## reaction Rh(Me-amd)(CO)2* → Rh(CO)2* + Me-amd* on Rh(111) precovered with 5.1 C2H5 per nm², 1.57 nm² cell, Me-amd: N,N'-dimethylacetamidinate
harmonic transition-state theory on RPBE//rev-vdW-DF2 results
remark: any barrier to entering the layer is left out; no saddle, and the path may rise further; may be too fast, as any rise to the separated fragments isn't counted
log10 of the reactive sticking coefficient at 300 °C, neglecting site blocking by the layer: -43.7